r2SCAN meta-GGA predicts that dissolved Li in RhSi (space group Pnma) (rich limits set by the pure elements or spontaneous vacancies, ignoring other compounds) (remark: this method missed its lab check) has a Rh-rich equilibrium activation enthalpy of diffusion via V_Si, with its most stable site as the zero of energy of 1.92 eV and an equilibrium activation energy Q for diffusion via Si vacancies in the Si-rich limit, measured from its lowest-energy site of 5.26 eV.

RPBE//rev-vdW-DF2 gives CH3Br on (131)-oriented C54 TiSi2 with a mixed Si/Ti terminating layer (crystal axes chosen so that a < b < c) (remark: the same calculation in rev-vdW-DF2 missed its lab check) a ΔE_ads (negative for stable adsorption) of -0.40 eV and a ΔEf (vs. CH4(g), HBr(g), H2(g)) of 0.44 eV.

r2SCAN + T-matrix and Boltzmann transport gives a Mg interstitial in 2H-aluminum nitride (charge state 0, defect concentration 1×10²⁰ cm⁻³, orientational average) (remark: this method missed its lab check) a lattice thermal conductivity at room temperature with a boundary scattering length of 20 nm of 22.9 W/m-K, a lattice thermal conductivity at room temperature with a boundary scattering length of 100 nm of 41.1 W/m-K and a lattice thermal conductivity at room temperature with a boundary scattering length of 1000 nm of 67.6 W/m-K.

optB88-vdW//rev-vdW-DF2 predicts that HCl* decomposition into Cl* and H* on the Si-terminated (111) surface of CoSi2 precovered with 5.4 N atoms per nm² (surface cell area 1.12 nm²) (remark: the same calculation in rev-vdW-DF2 missed its lab check on clean surfaces' barriers; the surface itself rearranges; the layer rearranges into a lower form than its reference; an adsorbed state may be short-lived; only a state on top of the layer, and a chemisorbed one may have been missed; counts from the reactant's rearranged layer; may include a further rebuilding of the surface; the layer is metastable) has an ETS − EIS, with the adsorbed reactant as initial state of 0.23 eV.

r2SCAN+rVV10 predicts that Sc- and W-codoped o-ZrO2 (Pca2₁), Sc at 6.25% and W at 3.12% of the cation sublattice (zero stress, single Zr29Sc2WO64 SQS, single domain, axis 1 ∥ long axis, axis 3 ∥ P (fluorite reference)) (remark: not checked against measurements) has a piezoelectric strain constant d33 of -2.8 pm/V, a piezoelectric strain constant d31 of -3.9 pm/V, a piezoelectric strain constant d32 of -3.0 pm/V, a piezoelectric strain constant d15 of -3.6 pm/V, a piezoelectric strain constant d24 of 8.3 pm/V and an effective piezoelectric coefficient d33,f of a clamped film along c of -4.82 pm/V.

RPBE//rev-vdW-DF2 gives the reaction Ru(PhEt)(chd)* → Ru(PhEt)* + chd* on Ru(10-15) precovered with 5.9 NH per nm² (1.69 nm² cell, PhEt: ethylbenzene, chd: 1,3-cyclohexadiene) (remark: the layer rearranges into a higher form than its reference, and a lower one may exist; the search may have missed a lower arrangement of the layer; no saddle, as the path falls straight to the products; the top lies below the separated reactants or products) an apparent barrier along the proposed path, referenced to the gas-phase reactant of 0.47 eV.

optB88-vdW//rev-vdW-DF2 gives Al(CH3)2Cl adsorbed on Al/Sc-terminated Al3Sc(111) precovered with 2.5 (MeCp) per nm² (surface cell area 2.03 nm²) (remark: the same calculation in rev-vdW-DF2 missed its lab check on clean surfaces; the surface itself rearranges; the layer rearranges into a higher form than its reference, and a lower one may exist; may include a further rebuilding of the surface) a ΔE_ads (negative for stable adsorption) of -1.00 eV.

PBEsol + harmonic transition-state theory on rescaled r2SCAN geometries and vibrations predicts that F migration by the interstitial mechanism in HfC (space group Fm-3m) (at rest F takes a site of C and pushes that atom out) (remark: not checked against measurements; most of the impurity would be trapped at vacancies, so a measured diffusivity would be lower; reaching this path from the most stable site may cost more) has a log₁₀ D (D in m²/s) at 100 °C of -47.1, a log₁₀ D (D in m²/s) at 400 °C of -29.5, a log₁₀ D (D in m²/s) at 800 °C of -21.4, an effective activation energy of diffusivity, −kB d(ln D)/d(1/T), at 400 °C of 2.92 eV and a log₁₀ of the diffusivity prefactor in m²/s at 400 °C of -7.7.

r2SCAN on HSE06 geometries gives a pair made of Fe substituting for Ga and C substituting for O in monoclinic gallium oxide (charge +1, spin 2, on the Ga site with 6 O at a mean 2.00 Å and the O site with 3 Ga at a mean 1.87 Å, about Cs symmetry, nucleus: O with 3 Ga at 1.83 to 2.08 Å and 1 Fe at 2.10 Å, 2.1 Å from the atom with the most spin, mean of 2 alike) (remark: may be spin-contaminated; in a test radical the isotropic part was over 25% off the all-electron value) a ¹⁷O hyperfine coupling (Axx + Ayy + Azz)/3 of -11.1 MHz and an anisotropic part b of the ¹⁷O hyperfine interaction (A∥ = a_iso + 2b) of -2.35 MHz.

DD-PBE0 on HSE06 geometries gives Ge on Zr's site next to Y on Zr's site in monoclinic ZrO2 (space group P21/c) (charge 0, spin 1/2, about C1 symmetry, nucleus: O with 1 Ge at 1.87 Å, 1 Zr at 2.19 Å and 1 Y at 2.59 Å, 2.2 Å from the atom with the most spin) (remark: a lower, rearranged state exists) a ¹⁷O hyperfine coupling (Axx + Ayy + Azz)/3 of -49.1 MHz, an anisotropic part b of the ¹⁷O hyperfine interaction (A∥ = a_iso + 2b) of -70.5 MHz, a ¹⁷O quadrupole coupling constant of 8.03 MHz and a site spin magnetisation (Voronoi-cell integration) of 0.442 electrons.

LAK on r2SCAN geometries predicts that an In atom (bonded to 6 O at 2.13 to 2.24 Å) in amorphous In-Ga-Zn oxide (In:Ga:Zn = 4:1:1) (defect-free, quenched sample 6) (remark: such values missed their lab check, which had only other elements; a learned potential made the glass) has a ¹¹⁵In NMR quadrupolar coupling parameter C_Q of 166 MHz.

HSE06 hybrid DFT predicts that a pair made of a vacancy on the Zr sublattice and Ta substituting for Hf in HfZrO4 (HZO) (space group Pc) (alloy with ordered site occupancies, energetically preferred defect structure taken separately for each charge) (remark: not checked against measurements) has a relaxation volume ΔV_rel of the -3 charge state, Fermi energy at the valence band edge of 6.2 Å^3, an Ω_rel for q = -3 with EF at the conduction-band minimum of 1.0 Å^3, a strain derivative of the defect formation energy, dE_f/dε, for biaxial tension in the (001) plane, q = -3, EF at the VBM of -62 meV/% and a dE_f/dε (uniaxial stress ∥ [100], tensile ε > 0, q = -3, EF = E_VBM) of 47 meV/%.

r2SCAN on HSE06 geometries predicts that a pair made of Mn substituting for Ga and F substituting for N in wurtzite gallium nitride (space group P63mc) (charge +1, spin 5/2, about Cs symmetry, nucleus: Mn with 3 N at 2.02 to 2.03 Å and 1 F at 2.29 Å, part of the defect and with the most spin) (remark: transition-metal guests' couplings missed their lab check; the orbital term is left out, and may be large) has a ⁵⁵Mn isotropic hyperfine coupling constant of -20.8 MHz and an axial hyperfine constant b(⁵⁵Mn) (A∥ = A_iso + 2b) of -4.70 MHz.

r2SCAN+rVV10 on rev-vdW-DF2 geometries predicts that an ordered monolayer of the sulfonic acid C8H18O3S (R-SO3H → RSO3* + H*, R = octyl, H* on a surface anion) on bare rutile TiO2(110) (remark: this kind of calculation missed its lab check; sensitive to the slab's thickness; at one density or more, not every molecule is bonded to the surface; at one density or more, protons moved, so the layer isn't quite the equation's product) has a grafting density giving the lowest per-molecule energy (of 2.61, 3.49 and 5.23) of 2.61 molecules/nm².

r2SCAN+rVV10 predicts that the reaction Sr-O + HF → Sr-F + H-O of one molecule with one Sr-O bond in amorphous-phase SrTiO3 (mean value for 3 representative bonds) (remark: this method missed its lab check on reaction energies; a learned potential made the glass; the search is unsure in glasses with a metal; at some sites the attacked bond doesn't fully break) has a reaction energy relative to the gas-phase molecule and the pristine glass (negative = exothermic) of -1.01 eV.

r2SCAN-D4/SMD//B3LYP-D4 gives water attack on Si(SiH3)3-H (a cluster analogue of silicon) with Si–H bond rupture in aqueous media (6 additional explicit water molecules, pure water, direct pathway without an adduct) (remark: this method missed its lab check) a Gibbs free energy barrier at 25 °C (largest rise from the reactants or any preceding minimum) of 127.9 kJ mol⁻¹ and a log10 of the pseudo-first-order Eyring rate constant per bond in s⁻¹ at 25 °C in pure water of -9.6.